InGaZnO₄ (amorphous, quench rate = 3 K/ps), O atom (bonded to 2 In, 1 Ga and 1 Zn; 3.35 Å from the defect) at interstitial H (charge +1; as a hydroxyl; nearest metals Ga at 2.3 Å, Ga at 2.4 Å, In at 2.6 Å, Ga at 3.0 Å and Ga at 3.0 Å) | DFT (r2SCAN) (remark: not checked against measurements; a learned potential made the glass; without the cell's charged background, about 0.2 eV higher per unit of positive charge; with the core hole its sign may differ) | initial-state O 1s core-level binding energy shift relative to the O average in the defect-free film 0.04 eV | initial-state contribution to the O 1s binding energy shift, referenced to the same atom with no defect present 0.07 eV